In4Sb3P [P-43m]
functional: PBEsol
alloy formation enthalpy from the F-43m parent compounds InP and InSb: 33.26 meV atom⁻¹